Simulation summary

We ran RPBE//r2SCAN+rVV10 on the reaction O-Si(nPr)Cl2* + H2O + H2O → O-Si(nPr)Cl(OH)* + HCl + H2O (co-reactant's ligand exchange; following O-H* + Si(nPr)Cl3 → O-Si(nPr)Cl2* + HCl; the grafted Si is bonded to one O of the surface) on α-cristobalite SiO$_2$(101) terminated by 4.9 non-geminal single silanol groups per nm² (1.63 nm² surface cell) (remark: r2SCAN+rVV10 missed its lab check on barriers; a higher saddle may lie on the way; a lower path may exist) and found that its energy barrier from a local minimum to a saddle point, largest along the path is 1.01 eV and its back-reaction barrier (largest minimum-to-saddle climb) is 1.06 eV. When the ligand transfer F* + SiFCl3 → Cl* + SiF2Cl2, which hands Cl to a top Li atom (originally bonded to 5 F) on LiF(100) (1.18 nm² surface cell) is calculated with rev-vdW-DF2//r2SCAN+rVV10 (remark: r2SCAN+rVV10 missed its lab check on barriers; a lower path may exist; the saddle may be that of another motion), the E$_a$ from the adsorbed state is 0.85 eV, the TS energy relative to separated reactants is 0.55 eV, the E$_{TS}$ − E$_{products}$(ads) is 0.89 eV and the overall energy barrier, desorption included (largest energy rise from any state to any later state) is 0.85 eV. We ran rev-vdW-DF2//r2SCAN+rVV10 on the reaction NH3(g) → NH2* + H* (dissociative adsorption; NH2 goes to the In adatom and H to the N rest atom) at an adatom and the nearest rest atom (bare In and bare N) on 2×2 In adatom structure of clean InN(000$\bar{1}$) (1.30 nm² surface cell) (remark: r2SCAN+rVV10 missed its lab check on barriers) and found that its E$_a$ from the adsorbed state is 0.12 eV, its transition state energy with respect to the isolated reactants is -0.89 eV and its E$_a$,rev is 1.28 eV. When the reaction SiH3(NiPr2) → SiH3* + NiPr2* (dissociative adsorption) on uncovered GaAs(110) surface (1.35 nm² surface cell) is calculated with RPBE//r2SCAN+rVV10 (remark: r2SCAN+rVV10 missed its lab check on barriers; a higher saddle may lie on the way), the E$_a$ from the adsorbed state is 2.06 eV, the transition state energy with respect to the isolated reactants is 2.16 eV, the E$_a$,rev is 1.09 eV and the overall energy barrier (largest rise from any state to a later one) is 2.16 eV. We ran RPBE//r2SCAN+rVV10 on the etch step (*GeH)(*Si)2Si(OH) + HF(g) + H2O(g) → (*Si)2SiF(OH) + *GeH2 + H2O(g) (HF breaking the Si-Ge dimer bond, with H2O as the proton's relay) on slab of Si$_{0.5}$Ge$_{0.5}$(100) with OH and H bonded to the Si and Ge atoms of each dimer, respectively, on alternating sides of the row (scission of the 2.47 Å bond at the Si center initially coordinated by one O (1.66 Å), two Si (2.35, 2.36 Å) and one Ge (2.47 Å), 1.22 nm² cell) (remark: r2SCAN+rVV10 missed its lab check on barriers; one random arrangement of the alloy) and found that its energy barrier measured from the path's initial state is 1.18 eV, its barrier height relative to the separated reactants is 0.51 eV, its transition-state energy relative to the adsorbed products is 1.46 eV and its overall activation energy (maximum energy rise from any state to any later state, desorption included) is 1.18 eV. We ran HSE06-D3(BJ)//r2SCAN+rVV10 with a ωB97M-V cluster correction on the etch step (*N)2(*NH)Si(CF3) + HF(g) → (*N)2(*NH)SiF + CHF3(g) (HF replacing CF3) on β-Si$_3$N$_4$(0001) with NH$_2$ and NH coverages of 6.0 and 6.0 nm⁻² (1.50 nm² surface cell) (remark: r2SCAN+rVV10 missed its lab check on barriers; a higher saddle may lie on the way; a lower path may exist) and found that its E$_a$ (from the adsorbed state) is 2.74 eV, its barrier height relative to the separated reactants is 2.19 eV and its transition-state energy relative to the adsorbed products is 4.26 eV. When the reaction O-W(NtBu)2(NMe2)* + H2O → O-W(NtBu)2(OH)* + HNMe2 (co-reactant's ligand exchange; following O-H* + W(NtBu)2(NMe2)2 → O-W(NtBu)2(NMe2)* + HNMe2; the grafted W is bonded to two O of the surface) on hydroxylated monoclinic HfO$_2$($\bar{1}$11) with 2.3 terminal and 2.3 bridging OH/nm² (1.31 nm² surface cell) is calculated with r2SCAN+rVV10 (remark: this method missed its lab check on barriers; a higher saddle may lie on the way; the barrier may be largely the molecule's release from another site), the E$_a$ from the adsorbed state is 2.11 eV, the transition state energy with respect to the isolated reactants is 0.78 eV and the barrier for the back reaction of the adsorbed products is 1.84 eV. When the etch step HCl(g) → Cl (on 1 Pt) + H (on 1 O) (HCl splitting its H-Cl bond, starting over Pt and O) on Pt(111), with a quarter layer of O in fcc hollows (2×2) (1.07 nm² cell) is calculated with rev-vdW-DF2//r2SCAN+rVV10 (remark: not checked against measurements; its electronic state is in doubt), the E$_a$ from the adsorbed state is 0.08 eV, the TS energy relative to separated reactants is -0.27 eV, the reverse reaction barrier is 0.61 eV and the overall barrier (largest rise from any state to a later one) is 0.08 eV. We ran HSE06-D3(BJ)//r2SCAN+rVV10 on the reaction Ge2H6(g) + Cl* → GeH3* + GeH3Cl(g) (exchange with a surface group; the two bonds swap partners) at a surface Ge atom on chlorine-covered germanium (001) 2×1 surface (2.56 nm² surface cell) (remark: not checked against measurements; a higher saddle may lie on the way; the saddle covers only a later part of the step) and found that its E$_a$ from the adsorbed state is 1.93 eV, its transition state energy with respect to the isolated reactants is 1.61 eV and its overall activation energy, largest rise from any state to a later one, with desorption included is 1.93 eV. When the etch step H2O2(g) → H2O (near the surface, with no covalent bond to it) + O (on the site's neighbour Si and a further Si), with the surface's Si-Si parted (the first reaction of H2O2 near the C-Si back bond of (*Si)2(*SiH)CH; C in place of the reacting Si atom) on dimerized Si(100)-(2×1) with one terminal Si-H bond per dimer atom (1.18 nm² surface cell) is calculated with RPBE//r2SCAN+rVV10 (remark: r2SCAN+rVV10 missed its lab check on barriers; another bond may react more easily), the E$_a$ (from the adsorbed state) is 0.57 eV, the barrier height relative to the separated reactants is 0.65 eV, the E$_a$,rev is 5.25 eV and the overall energy barrier (largest rise from any state to a later one) is 0.65 eV. When the reaction Al-N + H2 → Al-H + H-N of one molecule with one Al-N bond in amorphous Al3O3N (at one 1.85 Å bond picked as typical, with the attacked Al bonded to 2 O and 2 N, and the leaving N to 4 Al at angles of 85°, 107° and 125° to the bond) is calculated with r2SCAN on r2SCAN+rVV10 geometries (remark: barely checked against measurements; a learned potential made the glass; other bonds change too; probably about 0.2 eV too low, to judge by coupled cluster on molecules; the search is unsure in glasses with a metal; includes the molecule's move from another atom, where it may react more easily; the attacked bond doesn't fully break), the transition-state energy above the molecule's lowest state beside the bond is 1.13 eV. We ran RPBE//r2SCAN+rVV10 on the ligand transfer F* + AlCl(CH3)2 → CH3* + AlFCl(CH3), which hands CH3 to a top Al atom (originally bonded to 5 F) on α-AlF3(11-20) (1.39 nm² cell) (remark: r2SCAN+rVV10 missed its lab check on barriers; a higher saddle may lie on the way; a lower path may exist) and found that its E$_a$ from the adsorbed state is 0.54 eV, its TS energy relative to separated reactants is -0.40 eV and its E$_{TS}$ − E$_{products}$(ads) is 0.62 eV. When the reaction O-H* + Ta(NMe2)5 → O-Ta(NMe2)4* + HNMe2 (first ligand exchange) on hydroxylated hexagonal La2O3(0001), with 10.0 OH per nm² (1.20 nm² cell) is calculated with ωB97M-V//r2SCAN+rVV10 (remark: r2SCAN+rVV10 missed its lab check on barriers), the E$_a$ from the adsorbed state is 0.35 eV, the transition state energy with respect to the isolated reactants is -1.02 eV, the barrier for the back reaction of the adsorbed products is 1.09 eV and the overall activation energy, largest rise from any state to a later one, with desorption included is 0.37 eV. When the ligand transfer F* + SiCl4 → Cl* + SiFCl3, which hands Cl to a top In atom (originally bonded to 3 O and 3 F) on F-covered bixbyite In$_2$O$_3$(111) with 3.4 F atoms per nm² (1.78 nm² surface cell) is calculated with rev-vdW-DF2//r2SCAN+rVV10 (remark: r2SCAN+rVV10 missed its lab check on barriers; the reagent may bind far more strongly at the surface's O), the E$_a$ from the adsorbed state is 0.84 eV and the overall energy barrier, desorption included (largest energy rise from any state to any later state) is 0.84 eV. We ran rev-vdW-DF2//r2SCAN+rVV10 on the reaction WCl5 → WCl4* + Cl* (dissociative adsorption) on clean cobalt (0001) surface (0.84 nm² surface cell) (remark: r2SCAN+rVV10 missed its lab check on barriers; its electronic state is in doubt) and found that its E$_a$ from the adsorbed state is 0.16 eV and its E$_a$,rev is 0.24 eV. When the reaction SiH3(NiPr2) → SiH3* + NiPr2* (dissociative adsorption) on (110)-oriented W surface carrying 50% of a monolayer of O in threefold hollows with 2×1 ordering (1.13 nm² surface cell) is calculated with r2SCAN+rVV10 (remark: this method missed its lab check on barriers; a barrierless path may exist), the E$_a$ from the adsorbed state is 1.57 eV, the transition state energy with respect to the isolated reactants is 0.42 eV, the E$_a$,rev is 0.77 eV and the overall energy barrier (largest rise from any state to a later one) is 1.57 eV. When the etch step *Ga + *OH + HF(g) + HF(g) → *Ga-F + HF(g) + H2O(g) (HF turning OH into H2O, with a second HF as the proton's relay) on β-Ga$_2$O$_3$(010) hydroxylated to 5.8 terminal OH and 5.8 bridging OH per nm² (1.37 nm² surface cell) is calculated with RPBE//r2SCAN+rVV10 (remark: not checked against measurements; a higher saddle may lie on the way; the saddle covers only a later part of the step), the E$_a$ (from the adsorbed state) is 0.08 eV and the barrier height relative to the separated reactants is -0.76 eV. When the reaction F* + H* → HF(g) (recombinative desorption) at the two atoms of one dimer (Ge-F and Sn-H) on otherwise H-covered Ge(001)-2×1 (2.56 nm² cell) is calculated with HSE06-D3(BJ)//r2SCAN+rVV10 with a ωB97M-V cluster correction (remark: r2SCAN+rVV10 missed its lab check on barriers), the activation energy barrier (E$_a$) is 1.93 eV and the barrier for the back reaction of the adsorbed products is 0.76 eV. When the reaction O-H* + O-ZnCl* → (O)2Zn* + HCl (later ligand exchange; following O-H* + ZnCl2 → O-ZnCl* + HCl; the grafted Zn is bonded to one O and one OH of the surface) on hydroxylated wurtzite ZnO (0001) bearing 5.6 bridging OH/nm² (1.08 nm² supercell) is calculated with r2SCAN+rVV10 (remark: this method missed its lab check on barriers; the polar slab has an unscreened field; the saddle may be that of another motion), the reaction barrier is 2.63 eV, the transition-state energy relative to the adsorbed products is 0.12 eV and the overall activation energy (maximum energy increase from any state to any later state, including desorption) is 2.99 eV. We ran RPBE//r2SCAN+rVV10 on the ligand transfer F* + BF2Cl → Cl* + BF3, which hands Cl to a top La atom (originally bonded to 9 F) on LaF3(0001) (1.33 nm² cell) (remark: r2SCAN+rVV10 missed its lab check on barriers; a higher saddle may lie on the way; a lower path may exist) and found that its E$_a$ from the adsorbed state is 0.14 eV, its TS energy relative to separated reactants is -0.18 eV and its E$_{TS}$ − E$_{products}$(ads) is 0.20 eV. When the reaction OH* + N2H4 → NHNH2* + H2O (surface group's replacement) on hydroxylated anatase TiO2(001), with 4.7 terminal OH per nm² (1.28 nm² cell) is calculated with rev-vdW-DF2//r2SCAN+rVV10 (remark: not checked against measurements; a barrierless path may exist), the E$_a$ from the adsorbed state is 0.74 eV, the transition state energy with respect to the isolated reactants is -0.13 eV, the barrier for the back reaction of the adsorbed products is 0.03 eV and the overall activation energy, largest rise from any state to a later one, with desorption included is 1.22 eV. We ran RPBE//r2SCAN+rVV10 on the ligand transfer F* + Hacac → acac* + HF, which hands acac to a top Al atom (originally bonded to 3 N and 3 F) on AlN(0001) with 0.75 ML F (relative to top-layer Al) (1.33 nm² surface cell) (remark: r2SCAN+rVV10 missed its lab check on barriers; a bond has opened before the start, over an unknown barrier; the barrier may be largely the molecule's release from another site; the polar slab has an unscreened field) and found that its E$_a$ from the adsorbed state is 0.56 eV, its TS energy relative to separated reactants is -1.34 eV and its E$_{TS}$ − E$_{products}$(ads) is 0.50 eV. When the reaction Si-H + HBr → Si-Br + H2 of one molecule with one Si-H bond in amorphous hydrogenated silicon with 10 at.% hydrogen content (simulated as H$_{12}$Si$_{108}$) (bond with the minimum transition-state energy among those sampled) is calculated with r2SCAN on r2SCAN+rVV10 geometries (remark: barely checked against measurements; a learned potential made the glass; probably about 0.2 eV too low, to judge by coupled cluster on molecules; the molecule may have easier ways to react; a higher saddle may lie on the way), the transition-state energy above the molecule's lowest state beside the bond is 0.19 eV. When the ligand transfer F* + SiCl(CH3)3 → Cl* + SiF(CH3)3, which hands Cl to a top Al atom (originally bonded to 2 O and 2 F) on amorphous Al$_2$O$_3$ surface with an F coverage of 7.2 nm⁻² (1.11 nm² surface cell) is calculated with ωB97M-V//r2SCAN+rVV10 (remark: r2SCAN+rVV10 missed its lab check on barriers; one patch of a glass that a learned potential made; the barrier may be largely the molecule's release from another site; the surface is metastable, as it has a lower form), the E$_a$ from the adsorbed state is 0.99 eV, the TS energy relative to separated reactants is 0.12 eV and the E$_{TS}$ − E$_{products}$(ads) is 0.75 eV.